Calculated properties

Ni₇Sn (space group No. 187), biaxially strained by -1.2% in the (0001) plane by DFT (PBEsol) -> DOS within ~0.2 eV of E_F 1.535 states/eV per atom, spin polarization near E_F -58.29 %, largest local spin magnetic moment μ_spin 0.527 Bohr magnetons, E(ε) − E(0) 4.104 meV per atom, ⟨σ_∥⟩ (tension positive) -4.824 GPa
Ni₃CuAl₂ (space group No. 156) by r²SCAN+rVV10 -> DOS within ~0.2 eV of E_F 0.678 states/eV per atom
Ti6In2N (space group P-3m1), at 1.5 GPa by HSE06 hybrid DFT -> DOS within ~0.2 eV of E_F 0.811 states/eV per atom
ReO₃ (space group No. 191), using the WO₃ cell parameters by WC -> DOS within ~0.2 eV of E_F 0.206 states/eV per atom, Fermi velocity averaged over the Fermi surface 7.180 10⁵ m/s
NiAuSb4 (space group P4/mmm) by SCAN -> DOS within ~0.2 eV of E_F 0.390 states/eV per atom
Mn₄Ni₅ (space group No. 139) by HSE06 hybrid DFT (remark: not the ground state) -> DOS within ~0.2 eV of E_F 0.412 states/eV per atom, spin polarization near E_F -45.88 %, largest local spin magnetic moment μ_spin 3.844 Bohr magnetons
Ni3HgAl2 (space group P4/mmm), on the lattice of Ni3ZnAl2 by HSE06 hybrid DFT -> DOS within ~0.2 eV of E_F 0.276 states/eV per atom
simple hexagonal Sn by DFT-LDA -> DOS within ~0.2 eV of E_F 0.466 states/eV per atom, Fermi velocity averaged over the Fermi surface 14.69 10⁵ m/s
Sn3Se4Te2 (space group P-6m2) by rSCAN (remark: doubtful) -> DOS within ~0.2 eV of E_F 0.413 states/eV per atom
HfTaSnTe₆ (space group No. 156), +3% strain along [11̄00], no Poisson relaxation by rev-vdW-DF2 -> DOS within ~0.2 eV of E_F 0.576 states/eV per atom, E(ε) − E(0) 5.134 meV per atom, uniaxial stress (tension positive) 1.940 GPa
B11 TiAu, biaxially strained by -2% in the (001) plane by r2SCAN meta-GGA -> DOS within ~0.2 eV of E_F 0.463 states/eV per atom, Fermi velocity averaged over the Fermi surface 4.495 10⁵ m/s, ⟨σ_∥⟩ (tension positive) -3.150 GPa
Sc4IrCu3 (space group P4/mmm) by vdW-DF-cx -> DOS within ~0.2 eV of E_F 0.719 states/eV per atom
Sn3ZnS4 (space group R-3m) by DFT (PBEsol) -> DOS within ~0.2 eV of E_F 0.088 states/eV per atom
Si₇C (space group No. 6), at a pressure of 5 GPa by HSE06 hybrid DFT -> DOS within ~0.2 eV of E_F 0.027 states/eV per atom
V₂CoNiSi₂ (space group No. 115) by AM05 -> DOS within ~0.2 eV of E_F 1.073 states/eV per atom, largest local spin magnetic moment μ_spin 0.003 Bohr magnetons
Mo₂IrO₆ (space group No. 164), at a pressure of 10 GPa by DFT (PBEsol) (remark: not the ground state) -> DOS within ~0.2 eV of E_F 0.362 states/eV per atom, spin polarization near E_F -49.94 %, largest local spin magnetic moment μ_spin 1.246 Bohr magnetons
Ce₂ZnNiN (space group No. 123) by r2SCAN meta-GGA -> DOS within ~0.2 eV of E_F 1.826 states/eV per atom, G_VRH 45.49 GPa, aggregate Young's modulus Y (VRH) 118.5 GPa, C11 184.3 GPa, C12 46.82 GPa, C13 69.80 GPa
PtPd₂Tl (space group No. 123), biaxially strained by +1.6% in the (001) plane by r2SCAN meta-GGA -> DOS within ~0.2 eV of E_F 0.727 states/eV per atom, Fermi velocity averaged over the Fermi surface 3.816 10⁵ m/s, E(ε) − E(0) 2.620 meV per atom, ⟨σ_∥⟩ (tension positive) 1.632 GPa
AsS₂ (space group No. 194) by HSEsol -> DOS within ~0.2 eV of E_F 0.451 states/eV per atom
CeRu2As2 (space group I4/mmm), +2% biaxial strain in the (001) plane by HSE06 hybrid DFT -> DOS within ~0.2 eV of E_F 0.282 states/eV per atom, spin polarization near E_F -0.25 %, largest local spin magnetic moment μ_spin 0.958 Bohr magnetons
CaPd₃B (space group No. 221) by DFT (PBEsol) -> DOS within ~0.2 eV of E_F 0.717 states/eV per atom, C11 214.4 GPa, C12 102.6 GPa, C44 -4.58 GPa
Au₅Zn₃ (space group No. 123), biaxially strained by +0.5% in the (001) plane by r²SCAN+D4 -> DOS within ~0.2 eV of E_F 0.222 states/eV per atom, E(ε) − E(0) 0.255 meV per atom, ⟨σ_∥⟩ (tension positive) 0.482 GPa
RuCuO₃ (space group No. 148), using the FeCuO₃ cell parameters by rVV10+U (remark: doubtful: a missing or small moment may come from starting with too little spin, or none) -> DOS within ~0.2 eV of E_F 0.619 states/eV per atom
Hf₆SnBi₂ (space group No. 189), under uniaxial strain of +1.5% in the [0001] direction by DFT (PBEsol) -> DOS within ~0.2 eV of E_F 0.389 states/eV per atom, E(ε) − E(0) 1.588 meV per atom, uniaxial stress (tension positive) 1.565 GPa